Simulation summary

HfO2 [P42/nmc], +3% strain along the [001] axis, no transverse cell relaxation by DFT (LDA) → E_strained − E_unstrained 10.09 meV/atom, uniaxial stress (tension positive) 9.646 GPa